With rev-vdW-DF2, we obtain for the reaction Ru(cymene)* → Ru(cyclo[C(CH(CH2)(CH3))CHCHC(CH3)CHCH])* + H* on Ru(10-15) (cymene: p-cymene) a C-H distance in the transition state (breaking bond) of 1.49 Å, a magnitude of the transition state's imaginary frequency (rigid slab) of 908 cm-1, a net Bader charge on the adsorbate in the transition state of -0.33 e and a zero-point correction to the forward barrier of -0.14 eV.
Calculations on the etch step *WO2 + *Cl → WO2Cl(g) (the W is an adatom, and takes Cl from the terrace) on W(110) with 3.5×10¹⁴ Cl/cm² on its terrace (A = 1.13 nm² per surface cell) with rev-vdW-DF2//r2SCAN+rVV10 (remark: not checked against measurements; a higher saddle may lie on the way; the open-shell product is less sure) yield an overall barrier (largest rise from any state to a later one, desorption included) of 5.77 eV.
Calculations on gaseous dioxane (name: 1,4-dioxane) with ωB97M-V without VV10//ωB97X-D3(BJ) yield a dipole moment of 0.00 D and a mean static electronic polarizability of 8.51 Å³.
Calculations on gaseous MgCl(OiPr) (name: chloro(isopropoxo)magnesium) with CCSD(T)//ωB97X-D3(BJ) (remark: not checked against measurements) yield a vertical ionization energy of 9.84 eV, an adiabatic ionization energy of 9.31 eV, a vertical electron affinity of 0.21 eV, an adiabatic electron affinity of 0.73 eV and an anion vertical detachment energy of 1.62 eV.
Calculations on gaseous TaCl5(NH3) (name: amminepentachlorotantalum) with B2GP-PLYP-D3(BJ)//ωB97X-D3(BJ) (remark: not checked against measurements) yield a vertical ionization energy of 10.39 eV, an adiabatic ionization energy of 9.74 eV, a vertical electron affinity of 1.86 eV, an adiabatic electron affinity of 2.15 eV and an anion vertical detachment energy of 2.41 eV.
Calculations on Mo in an interstitial position in InAl7N8 (Cm) (atomically ordered alloy) with DD-RSH-CAM (remark: a lower state may be missing; a further charge may be stable; this method missed its lab check) yield a lowest stable charge of 0.00 e.
Calculations on an O atom (bonded to 3 In; 3.60 Å from the defect) at interstitial H (charge -1; as a hydroxyl; nearest metals In at 2.3 Å, Zn at 2.4 Å, In at 2.6 Å, In at 2.7 Å and In at 3.4 Å) in amorphous 4:1:1 indium-gallium-zinc oxide with r2SCAN (remark: not checked against measurements; a learned potential made the glass; it may ionize in a larger cell; metals trap two of the electrons, and in HSE06 such forms are almost never as stable as charge +1; includes a lasting rearrangement of the glass; without the cell's charged background, about 0.2 eV higher per unit of positive charge; with the core hole its sign may differ) yield an initial-state O 1s binding-energy shift (relative to its element's mean in the defect-free film) of -0.26 eV and an initial-state O 1s binding-energy shift (relative to the same atom without the defect) of 0.10 eV.
Calculations on a vacant Zr site in monoclinic ZrO2 (P21/c) (charge -1, spin 1/2, about C1 symmetry, nucleus: O with 1 O at 1.31 Å and 2 Zr at 2.20 to 2.39 Å, 1.31 Å from the atom with the most spin) with HSE06 (remark: the state is in doubt) yield an isotropic ¹⁷O hyperfine coupling a of -32.9 MHz, an axial ¹⁷O hyperfine coupling b (A∥ = a + 2b) of -57.5 MHz, a quadrupole coupling eQVzz/h of ¹⁷O of -13.9 MHz, a field-gradient asymmetry η of 0.59, a net spin on the atom (in its Voronoi cell) of 0.322 electrons and a net s spin on the atom (in its PAW sphere) of 0.006 electrons.
Calculations on the gas-phase dissociative ionization e⁻ + TaF3(OH) → TaF2(OH) + F⁺ + 2 e⁻ with ωB97M-V//ωB97X-D3(BJ) (remark: not checked against measurements) yield a thermochemical threshold energy at 0 K of 23.09 eV.
With r2SCAN on HSE06 geometries, we obtain for La at the Hf position in HfZrO4 (Pc) (polar orthorhombic phase, Hf and Zr in alternate (001) planes, charge 0, spin 1/2, about C1 symmetry, nucleus: O with 1 Hf at 2.02 Å, 1 Zr at 2.15 Å, 1 O at 2.28 Å and 1 La at 2.51 Å, 2.28 Å from the atom with the most spin) (remark: a lower, rearranged state exists; the defect's images may have set the spin's place) a quadrupole coupling eQVzz/h of ¹⁷O of -5.90 MHz and a net spin on the atom (in its Voronoi cell) of 0.381 electrons.
Calculations on TiI3* → TiI2* + I* on Si-terminated TiSi(210) (b < c < a) with optB88-vdW//rev-vdW-DF2 (remark: this method puts whole depositions too far uphill) yield a reaction energy (each species adsorbed separately) of 0.56 eV.
Calculations on a vacancy on Be's site in wurtzite BeO (P63mc) (charge -2) with PBEsol (remark: a lower structure may have been missed; this charge state may not be the stable one) yield a distance from the vacant site to O (the 3 nearest O) of 1.79 Å and a distance from the vacant site to O (the 4th nearest O) of 1.83 Å.
Calculations on the gas-phase dissociative ionization e⁻ + Al(iPr) → Al + iPr⁺ + 2 e⁻ with PBE0-D3(BJ)//ωB97X-D3(BJ) (remark: not checked against measurements) yield a thermochemical threshold energy at 0 K of 9.79 eV.
With r2SCAN, we obtain for an O atom (bonded to 1 In and 2 Ga at 1.79 to 2.11 Å) in amorphous In-Ga-O with In:Ga = 3:1 (sample 3, generated by quenching, no defect introduced) (remark: such values missed their lab check; a learned potential made the glass) a quadrupole coupling C_Q of ¹⁷O of 5.04 MHz and a field-gradient asymmetry η of 0.14.
With RPBE, we obtain for substitutional Fe in Co (Fm-3m) (remark: this method missed its lab check) an isotropic principal value of the elastic dipole (positive if it expands the crystal) of 1.3 eV.
With scalar-relativistic LDA, we obtain for a free pair of neutral beryllium and lanthanum atoms (lowest-energy state found, with respect to the isolated atoms) (remark: not checked against measurements) an interaction energy (0.125 Å apart) of 10270.5 eV, an interaction energy (0.15 Å apart) of 7487.7 eV, an interaction energy (0.2 Å apart) of 4355.2 eV, an interaction energy (0.25 Å apart) of 2707.8 eV, an interaction energy (0.3 Å apart) of 1782.6 eV and an interaction energy (0.35 Å apart) of 1237.5 eV.
Calculations on a Cl atom (in ClIn; bonded to In) of reacted InCl3 (split into ClIn (on Cu) and 2 × Cl (on Cu)) on bare Cu(111) (coverage 1.14 per nm²) with RPBE ΔSCF on r2SCAN+rVV10 geometries (remark: its lab check passed, but had no case like this; other products may be lower; a charge-transfer final state, so the main line may lie higher) yield a core-level Cl 2p3/2 binding energy (from the Fermi level, calibrated to one measured line) of 198.17 eV.
Calculations on a Zn atom (neighbours O at 1.96, 2.02 and 2.03 Å; H at 1.61 Å; nearest metal Zn at 2.65 Å; 1.61 Å from the defect) at an O vacancy holding one H (charge -1; as H on metal; the missing O was bonded to 2 In, 1 Ga and 1 Zn; nearest metals In at 1.3 Å, In at 2.1 Å, Ga at 2.3 Å, Zn at 2.7 Å and Ga at 3.4 Å) in amorphous InGaZnO4 (cooled at 3 K/ps) with LAK on r2SCAN geometries (remark: such values missed their lab check; a learned potential made the glass; metals trap two of the electrons, and in HSE06 such forms are almost never as stable as charge +1) yield a quadrupole coupling C_Q of ⁶⁷Zn of -14.7 MHz and a field-gradient asymmetry η of 0.24.
With HSE06 on r2SCAN+rVV10 geometries, we obtain for WS2 (2H polytype, P63/mmc) containing 7.7×10²⁰ Ta atoms per cm³ on 4.17% of its W lattice sites (bulk layered compound, periodic impurities in the neutral charge state, lattice vectors from r2SCAN+rVV10 before doping, SOC off) (remark: this method missed its lab check) an optical effective mass of the holes of 0.731 m_e and a unscreened plasma energy of 1.20 eV.
With ωB97M-V/SMD//B3LYP-D4, we obtain for the aqueous Si(NH2)3-N(CH3)2 + OH⁻ reaction (Si–N cleavage, SiCN cluster model) (extra explicit waters: 3, etchant: 1 M, mechanism: associative) (remark: this method missed its lab check) a Gibbs energy of the reactant complex relative to the separated reactants (25 °C) of 34.8 kJ/mol, a Gibbs energy of the first transition state relative to the separated reactants (Si-O forms and H transfer, 25 °C) of 67.1 kJ/mol, a Gibbs energy of the first intermediate relative to the separated reactants (adduct, 25 °C) of 48.3 kJ/mol, a Gibbs energy of the second intermediate relative to the separated reactants (adduct, 25 °C) of 13.7 kJ/mol, a Gibbs energy of the third transition state relative to the separated reactants (Si-N breaks, 25 °C) of 17.2 kJ/mol and a Gibbs energy of the product complex relative to the separated reactants (25 °C) of -41.9 kJ/mol.
With HISS, we obtain for As at the N position in β-Si3N4 (N site with 3 Si ligands, mean bond length 1.74 Å, net spin moment 0 μB when the charge is 0 and 1 μB when it is -1) (remark: one charge is never the lowest (negative U); this method missed its lab check) a transition level above valence band (0/-1) of 5.85 eV and a transition level below conduction band (0/-1) of 0.78 eV.
With PBEsol, we obtain for adsorbed S* on the (111) facet of Ni (Fm-3m) (unreconstructed vicinal (557) surface, close-packed A-type steps (square microfacet), terrace width 12.0 Å, one S per 7.3 Å of step length, S at a mid-terrace fcc hollow site, bound to 3 terrace Ni atoms) a height above the unrelaxed terrace of 1.55 Å and a shortest S-Ni distance of 2.11 Å.
With LAK + Boltzmann transport with a constant relaxation time, we obtain for LuAlB4 (Pbam) (r2SCAN structure, axes c < a < b) (remark: the same calculation in r2SCAN missed its lab check on Hall coefficients for a constant mean free path; the mean Hall coefficient's sign depends on the scattering that is assumed; so anisotropic that a polycrystal's value can lie far from the mean) an ordinary weak-field Hall coefficient at 295 K (negative if electron-like) (field along a) of 4.29 ×10⁻¹⁰ m³/C, an ordinary weak-field Hall coefficient at 295 K (negative if electron-like) (field along b) of -1.76 ×10⁻¹⁰ m³/C, an ordinary weak-field Hall coefficient at 295 K (negative if electron-like) (field along c) of -7.40 ×10⁻¹⁰ m³/C and an ordinary weak-field Hall coefficient at 295 K (negative if electron-like) (averaged over directions) of -1.62 ×10⁻¹⁰ m³/C.
Calculations on the band of the As-H stretch of AsH2 bonded to Si (one mode per cell) at the reacting site after the step AsH3(g) → AsH2* + H* (at two bonded surface atoms (bare Si and bare Si)) on otherwise H-terminated Si(110) (A_cell = 1.3 nm²) with PBEsol (remark: the product may have lower forms) yield a mean length of the stretching bonds of 1.529 Å.